According to r²SCAN shifted to the HSE06 gap, Ag₄SF (P1̄, No. 2) has a refractive index at long wavelengths of 3.26, an electronic permittivity of 10.6, a refractive index at 589 nm of 3.45, a birefringence at long wavelengths of 0.410, a birefringence at 589 nm of 1.990 and an onset of direct absorption at 1 per μm of 1.14 eV.
At the r²SCAN shifted to the HSE06 gap level, hexagonal LiBH₄ (P6₃mc, No. 186) shows a refractive index at long wavelengths of 1.53, an electronic permittivity of 2.35, a refractive index at 589 nm of 1.55, a birefringence at long wavelengths of 0.026, a birefringence at 589 nm of 0.027 and a Abbe number of 48.